First-principles data

crystal	space group	system	theory	remark	result
tetragonal ScAu2	#139	r2SCAN structure	DFT (r2SCAN)	-	mean Fermi velocity 7.06 ×10⁵ m/s
the gas-phase protolysis SiH2I2 + N2H4 → SiHI2NHNH2 + H2	-	-	transition-state theory with Eckart tunneling on PW6B95-D3(BJ)//ωB97X-D3(BJ)	the same calculation in ωB97M-V missed its lab check on rates	log10 of the rate constant in cm³ molecule⁻¹ s⁻¹ (100 °C, high-pressure limit) -31.4; log10 of the rate constant in cm³ molecule⁻¹ s⁻¹ (200 °C, high-pressure limit) -28.0; log10 of the rate constant in cm³ molecule⁻¹ s⁻¹ (300 °C, high-pressure limit) -25.7; log10 of the rate constant in cm³ molecule⁻¹ s⁻¹ (400 °C, high-pressure limit) -23.9
bare Ru(0001)	-	reaction RuO4 → RuO3* + O* at a full inhibitor layer of butylphosphonic acid (bound by BuPO3H2 → PC4H10O3* + ½ H2; 5.7 per nm²), 1.57 nm² cell	r2SCAN+rVV10	not checked against measurements; from a constrained structure, not a true saddle; includes a rearrangement of the surface; the inhibitors move aside, over an unknown barrier; the reference layer relaxed to a lower form; the top may be a constrained point on the way into the layer	transition-state energy (relative to the separated reactants) 0.93 eV; shift of the transition-state energy by the inhibitor (inhibited less uninhibited surface, each at its best site) 6.20 eV
layer of CHC adsorbates on the mixed Sc–Si termination of ScSi(010) (axis convention c < a < b)	-	1.16 nm² cell	r2SCAN+rVV10//rev-vdW-DF2	not checked against measurements	mean formation energy per adsorbate (0.9 per nm², against CH4(g) and H2(g)) 3.29 eV; mean formation energy per adsorbate (1.7 per nm², against CH4(g) and H2(g)) 3.24 eV; mean formation energy per adsorbate (2.6 per nm², against CH4(g) and H2(g)) 3.41 eV; mean formation energy per adsorbate (4.3 per nm², against CH4(g) and H2(g)) 3.58 eV; mean formation energy per adsorbate (5.2 per nm², against CH4(g) and H2(g)) 3.64 eV; mean formation energy per adsorbate (6.0 per nm², against CH4(g) and H2(g)) 3.69 eV
wurtzite Al0.67Sc0.33N with Gd on 2.08% of the cation sites	-	stress-free, one quasi-random Al31Sc16GdN48 cell	DFT (LDA)	-	static permittivity perpendicular to c (at fixed strain) 10.00; static permittivity along c (at fixed strain) 13.99
nitrided 4H-SiC(11-20)/SiO2 stack	-	C atom (bonded to 4 Si at 1.88 to 1.89 Å; 6.8 Å into the 4H-SiC from the interface) in a stack	r2SCAN ΔSCF on HSE06 geometries	atoms' shifts narrowly missed their lab check; one small model of the interface	core-level C 1s binding-energy shift (relative to the mean line inside the 4H-SiC) -0.01 eV
3C-silicon carbide	#216	Ca_{Si}, charge +1, 3 unpaired electrons, no free-carrier scattering	HSE06 (partly with r2SCAN force constants) + T-matrix and Boltzmann transport	the same calculation in r2SCAN missed its lab check on dopants that give free carriers; the defect's scattering is probably a little low; leaves out scattering by the defect's spin or reorientation; may not be converged in the phonon mesh; rough, as it's largely extrapolated to long waves; from a small supercell, whose images affect the defect strongly	lattice thermal conductivity at 300 K (1e21 defects/cm³) 41.4 W/(m K)
reaction Pt(CH3)3(Cp)* + H* → Pt(CH3)2(Cp)* + CH4* on Si-terminated PtSi(011) (axes b < a < c)	-	-	r2SCAN+rVV10//rev-vdW-DF2	this method puts whole depositions too far uphill	reaction energy (each species adsorbed separately) -1.98 eV
tetragonal copper dialuminide (CuAl2)	#140	freestanding [110]-oriented nanowire, 0.8 nm in diameter,, 30 atoms per repeat, as Al20Cu10, 300 K, current along the wire	PBEsol on rescaled r2SCAN geometries	not checked against measurements	ballistic conductance (Fermi level shifted by -0.2 eV) 3.19 G₀; ballistic conductance (Fermi level shifted by -0.1 eV) 4.42 G₀; ballistic conductance (Fermi level shifted by +0.1 eV) 3.03 G₀; ballistic conductance (Fermi level shifted by +0.2 eV) 3.12 G₀
amorphous In-Ga-Zn-O (In:Ga:Zn = 1:4:1)	-	O atom (bonded to 1 In and 2 Ga at 1.89 to 2.22 Å), defect-free, quenched sample 2	LAK on r2SCAN geometries	such values missed their lab check; a learned potential made the glass	quadrupole coupling C_Q of ¹⁷O 4.65 MHz
the gas-phase oxidative addition MoCl4 + SiH4 → MoH(SiH3)Cl4	-	-	r2SCAN-D4//ωB97X-D3(BJ)	the same calculation in ωB97M-V missed its lab check on transition metals' reaction enthalpies; a species has a lower, rearranged form	reaction enthalpy at 298 K 112.3 kJ/mol
gaseous AlI2	-	-	ωB97M-V//PBE0-D3(BJ)	-	ground-state spin multiplicity 2